MnW$_5$Se$_{12}$ (P$\bar{6}$2m) was studied in r²SCAN+rVV10, where its formation energy per atom equals -0.5 eV per atom.